According to r²SCAN+rVV10, the band of the O-H stretch of weakly hydrogen-bonded OH bonded to Si (one mode per cell) at the reacting site after the step O-MoCl4* + H2O → O-MoCl3(OH)* + HCl (earlier: MoCl5 binds at O-H and loses Cl as HCl) on α-cristobalite SiO2(101) surface with 4.9 single silanol groups per nm² (1.6 nm² cell) (remark: not checked against measurements; the product may have lower forms) has an infrared intensity (per cell, field normal to the surface) of 84 km/mol.

At the r²SCAN+rVV10 level, the band of the free O-H stretch of hydrogen-bonded OH2 bonded to Hf (3 modes per cell) on hydroxylated monoclinic HfO2(-111) with terminal OH, bridging OH and H2O densities of 2.3, 2.3 and 2.3 nm⁻² respectively (1.3 nm² cell) (remark: not checked against measurements) shows an infrared intensity (per cell, field normal to the surface) of 0.1 km/mol.

According to r²SCAN+rVV10, the band of the symmetric Si-H stretch of SiH3 bonded to Ge (one mode per cell) at the reacting site after the step SiH4(g) → SiH3* + H* (at neighbouring atoms of two dimers in one row (bare Ge and bare Ge)) on bare Si(001) slab with the (2×1) reconstruction (2.4 nm² cell) (remark: not checked against measurements; this method's intensities are noisy on Si and Ge, and weak ones by twofold or more; the product may have lower forms) has an infrared intensity (per cell, field normal to the surface) of 20 km/mol.

According to PBEsol, the band of the bend of OH bonded to two Al (the 2nd highest in wavenumber of 3 such; one mode per cell) at the reacting site before the step O-H* + Hf(MeCp)2Me(OMe) → O-Hf(MeCp)2(OMe)* + CH4 on surface-hydroxylated α-Al2O3(0001) with bridge-bonded OH at an areal density of 15.3 nm⁻² (1.4 nm² cell) (remark: not checked against measurements; less sure, as it couples to atoms that were held) has an infrared intensity (per cell, field normal to the surface) of 0.1 km/mol.

At the PBEsol level, the band of the scissor of NH2 bonded to two Si (one mode per cell) at the reacting site before the step N-MoF5* + NH3 → N-MoF4(NH2)* + HF (earlier: MoF6 binds at N-H and loses F as HF; one surface proton had also moved) on (0001) surface of β-Si3N4 bearing 6.0 NH2 and 6.0 NH per square nanometer (1.5 nm² cell) (remark: not checked against measurements) shows an infrared intensity (per cell, field normal to the surface) of 11 km/mol.

At the rev-vdW-DF2 level, the band of the torsion of SiH bonded to Ge (mixed with the bend of H bonded to Ge and Si; one mode per cell) at the reacting site after the step SiH3* → SiH* + H2(g) (at two bonded surface atoms (Ge-SiH3 and Ge-H)) on otherwise H-covered Ge(110) (1.4 nm² cell) (remark: not checked against measurements; the product may have lower forms) shows an infrared intensity (per cell, field normal to the surface) of 0.3 km/mol.

According to r²SCAN+rVV10, the band of the Al-N stretch of NH2 bonded to Al (mixed with the motion of the slab's own bonds; one mode per cell) at the reacting site after the step N-H* + HfCl4 → N-HfCl3* + HCl on AlN(10-10), with one NH2 on each top Al and one H on each top N (0.9 nm² cell) (remark: not checked against measurements; noisy force constants; the product may have lower forms) has an infrared intensity (per cell, field normal to the surface) of 21 km/mol.